crystal	space group	case	theory	remark	ballistic conductance for a Fermi level shift of -0.2 eV [G₀]	ballistic conductance for a Fermi level shift of -0.1 eV [G₀]	ballistic conductance for a Fermi level shift of +0.1 eV [G₀]	ballistic conductance for a Fermi level shift of +0.2 eV [G₀]
PtAl	P213	free-standing 1.18 nm diameter [111] nanowire, 64 atoms per repeat, as Al32Pt32, 300 K, current along the wire	PBEsol on rescaled r2SCAN geometries	not checked against measurements; the k-mesh may miscount a channel	2.84	3.07	2.63	2.59